{"formula": "Nd₃CuSnS₇(0001) surface", "sg": "P6₃, hexagonal", "case": "outermost layer half a plane of S, subsurface Cu, from the bulk band edges", "xc": "HSE06", "remark": "4f levels left out", "electron affinity [eV]": 2.98}
{"formula": "K₂GeSe₃", "sg": "P1̄, triclinic", "case": "Al-for-Ge substitution (Al_{Ge})", "xc": "r2SCAN+rVV10 with HSE06 band edges", "remark": "further charges may be stable", "transition level above valence band (0/-1) [eV]": 1.22, "transition level below conduction band (0/-1) [eV]": 1.44}
{"formula": "thallium fluoride (TlF)", "sg": "Pbcm, orthorhombic", "case": "(201) face, outermost layer Tl, subsurface F, Tl and F", "xc": "r2SCAN+rVV10", "tensile surface stress averaged over directions [N/m]": 0.1}
{"formula": "gallium iodate (Ga(IO₃)₃)", "sg": "P6₃, hexagonal", "case": "Mg-for-Ga substitution (Mg_{Ga})", "xc": "HSE06", "transition level above valence band (+1/-1) [eV]": 0.87, "transition level below conduction band (+1/-1) [eV]": 4.04}
{"formula": "diamond-cubic Ge", "sg": "Fd-3m", "case": "C on Ge's site next to Ga on Ge's site", "xc": "r²SCAN", "binding energy (positive if they attract) (C_Ge(0) + Ga_Ge(-1) → C_Ge–Ga_Ge(-1)) [eV]": 0.31}
{"formula": "Eu₃Al₂P₄(001) surface", "sg": "C2/c, monoclinic", "case": "outermost layer half a plane of Eu, subsurface Al", "xc": "r²SCAN", "mean surface energy [J/m²]": 0.76, "mean tensile surface stress averaged over directions [N/m]": 0.3}
{"formula": "Mg₃MnNi₂(111) surface", "sg": "Fd3̄m, cubic", "case": "outermost layer 3 Mg, subsurface 3 Ni", "xc": "r²SCAN", "work function [eV]": 3.21}
{"formula": "alpha-boron suboxide", "case": "vacant B site (Vac_{B}), 18h site at (0.16, 0.84, 0.14), under the most favorable growth conditions for the defect", "xc": "r2SCAN with HSE06 band edges", "formation energy with Fermi level at valence band top (charge +2) [eV]": 5.20, "formation energy with Fermi level at valence band top (charge +1) [eV]": 4.27, "formation energy with Fermi level at valence band top (charge 0) [eV]": 4.72, "formation energy with Fermi level at valence band top (charge -1) [eV]": 6.19, "formation energy with Fermi level at valence band top (charge -2) [eV]": 9.24}